Calculated properties

Q: What does PET-OMat-S (machine-learned potential) give for the Liᵢ⁰ defect in BaLiAgGeSe₄ (#82) (pure-element reservoirs, 32-atom supercell)?
A: The formation energy is -0.85 eV.

Task: estimate the SevenNet-0+D3(BJ) (machine-learned potential) result for the Cu(Mg) defect (site 1 of 2) in Mg₂SnSiN₄ (#82) (substitution level 1/8).
Answer: substitution energy 3.48 eV

Task: estimate the r2SCAN result for a (010)-oriented surface of Ag₂InSn (#11) (4.9 Å thick film).
Answer: density of states within about 0.2 eV of the Fermi level 0.362 states/eV per atom

Task: estimate the PBEsol result for the (100) surface of TaMo (Cmmm) (9.7 Å film).
Answer: work function 3.97 eV

Q: What does r2SCAN give for Al4Ni3Ag (R-3m) (remark: doubtful: it includes the strain energy of another functional's geometry)?
A: The energy of mixing from AlAg and AlNi in the R-3m structure is 62.59 meV/atom.

Task: estimate the r2SCAN result for the v(C)⁰ defect (site 2 of 2) in Ta₆C₂N (#149) (periodic cell with 27 atoms).
Answer: mean outward shift of the defect site's first shell of neighbours 0.011 Å and largest shift of a host atom 0.035 Å

Task: estimate the HSE06@PBE result for K on the Rb site in RbLuF4 (R-3m) (1 in 4).
Answer: computed widest gap near the Fermi level 9.339 eV and computed gap between filled and empty levels 9.339 eV

Task: estimate the r2SCAN result for the v(Ba)⁰ defect in double perovskite Ba₂NiMoO₆ (periodic cell with 30 atoms) (remark: doubtful: the moment doesn't fit the electron count, so bands are partly filled on this k-mesh).
Answer: net spin moment of the cell 6.175 μB and largest spin moment on one atom 1.607 μB

Task: estimate the PBE0@PBE result for the v(S)⁰ defect in SrCaSTe (#160) (periodic cell with 28 atoms).
Answer: computed gap between filled and empty levels 1.414 eV

Q: What does PET-MAD-S 1.6 (machine-learned potential) give for the v(In)⁰ defect (7-fold site) in Pt₃In₇ (#229) (supercell of 40 atoms, under indium-rich conditions)?
A: The formation energy is 1.55 eV.

Task: estimate the PBEsol result for a neutral Sc vacancy in LiCoSc2 (Fm-3m) (32-atom cell, from the pure elements).
Answer: formation energy 1.92 eV

Task: estimate the MACE-MPA-0 (machine-learned potential) result for the In(Sn) defect (site 2 of 2) in TiSn₂NbS₈ (#156) (substitution level 1/6) (remark: doubtful: it includes the strain energy of another functional's geometry).
Answer: substitution energy 0.46 eV

Q: What does RPBE give for Hf₈AlGa₃ (#89) (remark: doubtful: it includes the strain energy of another functional's geometry)?
A: The energy of mixing from Hf2Ga and Hf2Al in the I4/mcm structure is -0.019 meV/atom.

Q: What does rSCAN give for the Laᵢ⁰ defect in LaB₆ (lanthanum hexaboride) (#221) (supercell of 28 atoms, under boron-rich conditions) (remark: doubtful: it includes the strain energy of another functional's geometry)?
A: The formation energy is 15.58 eV.

Task: estimate the PBE0 result for Li₂Ge₂TaNbO₁₀ (#11).
Answer: computed band gap 5.90 eV

Task: estimate the PBEsol result for the Zn(Li) defect (site 1 of 2) in Li₄NaF₅ (#139) (substitution level 1/20).
Answer: lattice constant a 3.006 Å, lattice constant c 21.04 Å, mean distance from the doped site to its 6 nearest neighbours 2.260 Å and change in volume per atom 4.019 %